## solid Cu4(C9H18N3)2(hmds)2 (C9H18N3 has SMILES CCN(CC)C(=[N-])N1CCCC1), molecular crystal, space group P-1, Z = 1 in the primitive cell
rev-vdW-DF2 results
mean Cu-N bond length: 1.874 angstrom
mean bridged Cu-Cu distance: 2.702 Å
nearest H–H distance between neighbouring molecules: 2.16 angstrom
smallest intermolecular C–H separation: 2.90 angstrom
nearest C–C distance between neighbouring molecules: 3.65 angstrom

## solid Cu(C8H15N2)2 (C8H15N2 has SMILES CC[N-]C(C)=CC(C)=NC), 4 formula units per primitive cell of the P-1 molecular crystal
rev-vdW-DF2 results
mean Cu-N bond length: 1.964 angstrom
smallest intermolecular C–H separation: 2.59 angstrom
nearest H–H distance between neighbouring molecules: 2.05 angstrom
smallest intermolecular N–H separation: 2.59 angstrom
smallest intermolecular Cu–C separation: 3.81 angstrom